Simulation summary

r2SCAN gives B2PV5 (I4/mcm, no. 140) an interband ε2 (3 eV) of 16 and an interband ε2 (5 eV) of 11. r2SCAN predicts that La2Au6Al3 (R-3c) has an interband ε2 (3 eV) of 11 and an interband ε2 (5 eV) of 7.4.